Computed values

With DFT (r2SCAN), we obtain for the 119Sn Mössbauer effect in LiTb5Sn3 in P63/mcm an isomer shift at Sn nuclei (CaSnO3 or SnO2 standard) of 1.77 mm/s, a Sn quadrupole splitting of 0.31 mm/s, a tin electric field gradient (V_zz) of -3.76 ×10²¹ V/m² and a quadrupole asymmetry parameter for tin of 0.11.